Computed values

Crystal, Symmetry, Case, Functional, Remark, Average DOS within approximately ±0.2 eV of the Fermi level [states/eV per atom]
Pt2B, "Pnnm, #58", "(010) surface plane, 11.2 Å film", r²SCAN+SOC, doubtful, 0.440